Calculated properties

Q: What does vdW-DF-C09 give for Cu1 Ga5 Y1 (space group P4/mmm)?
A: The calculated band-gap energy is 0.00 eV.

Q: What does DFT (LDA) give for As2 B3 Sb1 (space group Imm2) (-2.4% biaxial strain in the (010) plane)?
A: The calculated band-gap energy is 0.44 eV.

When unstrained Ga1 K1 S4 Sn1 (cubic, Pa-3) is measured, the band gap is 2.1 eV.
Q: What does DFT-HSE06 give for Ga1 K1 S4 Sn1 (space group I-4) (+0.75% biaxial strain in the (001) plane)?
A: The calculated band-gap energy is 3.49 eV.

Q: What does DFT-r2SCAN give for In1 Ni2 (space group Fd-3m)?
A: The calculated band-gap energy is 0.00 eV.

As measured, Cd0.4Zn0.6Te (alloy, zinc blende, F-43m) has an optical gap of 1.7 eV (film, direct; thermally evaporated, annealed at 400 C in Ar, UV-VIS-NIR spectroscopy).
Q: What does DFT-HSE06 give for Cd2 Te5 Zn3 (space group I-4m2)?
A: The calculated band-gap energy is 1.84 eV.

Task: estimate the HSE06+D3(BJ) result for Hf1 S6 Sn2 (space group R-3) (at 1 GPa).
Answer: calculated band-gap energy 1.28 eV

Experiment gives ZnO (P63mc) a band gap of 3.35 eV (wurtzite, 300 K, direct).
Task: estimate the WC result for wurtzite ZnO (space group P63mc).
Answer: calculated band-gap energy 0.67 eV

Q: What does PBEsol0+SOC give for Al4GeHfO10 (space group Amm2)?
A: The calculated band-gap energy is 6.77 eV.

Task: estimate the DFT (LDA) result for Al1 Cd1 N3 Si1 (space group P21) (-3% biaxial strain in the (100) plane).
Answer: calculated band-gap energy 2.18 eV

Task: estimate the DFT-r2SCAN result for Cd3 S1 Se2 (space group P3m1).
Answer: calculated band-gap energy 1.12 eV

Q: What does DFT-HSE06 give for As1 Ga1 O4 (space group Cmmm)?
A: The calculated band-gap energy is 2.82 eV.

Q: What does DFT-r2SCAN give for CuAl3 (space group P4/nmm)?
A: The calculated band-gap energy is 0.00 eV.

Task: estimate the r²SCAN+rVV10 result for L12 PtNi3 (space group Pm-3m) (+1% biaxial strain in the (001) plane).
Answer: calculated band-gap energy 0.00 eV

Q: What does r²SCAN+rVV10 give for LaFeGe (space group I41md) (remark: not the ground state)?
A: The calculated band-gap energy is 0.00 eV.

Q: What does OFR2 give for Pb2GeSi (space group P3m1) (on the lattice of Sn2GeSi)?
A: The calculated band-gap energy is 0.00 eV.

Task: estimate the DFT (LDA) result for D03 Fe3Ga (space group Fm-3m) (at 2 GPa).
Answer: calculated band-gap energy 0.00 eV

Task: estimate the DFT-PBEsol result for HfAu4 (space group I4/m) (-0.5% uniaxial strain along [001]).
Answer: calculated band-gap energy 0.00 eV

Q: What does HISS give for InGaS2 (space group P21/m)?
A: The calculated band-gap energy is 1.64 eV.

Task: estimate the DFT-HSE06 result for Cd1 Hg1 Se2 (space group P3m1) (on the lattice of HgZnSe2).
Answer: calculated band-gap energy 0.69 eV

Task: estimate the optB88-vdW result for C4 Si3 Zr1 (space group R3m) (on the lattice of TiSi3C4).
Answer: calculated band-gap energy 1.07 eV

Task: estimate the r²SCAN+rVV10 result for La1 Lu1 S2 (space group P4/mmm).
Answer: calculated band-gap energy 0.00 eV

Task: estimate the HISS+SOC result for Ag2 Cd1 Se2 Si1 Te2 (space group C2).
Answer: calculated band-gap energy 1.52 eV

When unstrained As2 Zn1 (P21/c) is measured, the band gap is 0.9 eV (298 K).
Task: estimate the DFT-HSE06 result for As2 Zn1 (space group Pna21) (on the lattice of ZnP2).
Answer: calculated band-gap energy 1.63 eV

Task: estimate the DFT-r2SCAN result for As3 In7 Sb4 (space group R3m).
Answer: calculated band-gap energy 0.00 eV

Task: estimate the DFT-HSE06 result for Al2B2AsP3 (space group Pm).
Answer: calculated band-gap energy 1.33 eV

Experiment gives Li1 P1 Zn1 (half-Heusler, F-43m) a band gap of 2.04 eV.
Q: What does HLE16 give for Li1 P1 Zn1 (space group P63mc)?
A: The calculated band-gap energy is 2.09 eV.

Task: estimate the DD-RSH-CAM result for C3 Cd1 N6 Sr2 (space group C2/m).
Answer: calculated band-gap energy 5.34 eV

Q: What does PBEsol+DMFT give for Br6 Pb2 V1 (space group C2/m)?
A: The calculated band-gap energy is 2.17 eV.

Q: What does DFT (LDA) give for Cl4 Cs1 In1 K2 (space group P2/m)?
A: The calculated band-gap energy is 3.10 eV.

Q: What does DFT-HSE06 give for Pt2ZnB (space group Imma)?
A: The calculated band-gap energy is 0.00 eV.

Q: What does DFT-HSE06 give for At3 Na1 Sr1 (space group P63/mmc) (at 3 GPa)?
A: The calculated band-gap energy is 2.30 eV.

Q: What does GLLB-SC give for Cd3 Se1 Te5 Zn3 (space group P3m1) (+2% uniaxial strain along [0001])?
A: The calculated band-gap energy is 0.68 eV.